Simulation summary

Formula  Space group  Case  Theory  Ionization potential (IP) [eV]
Sr3Si2O7  I4/mmm  (001) slab  DFT (r2SCAN)  3.05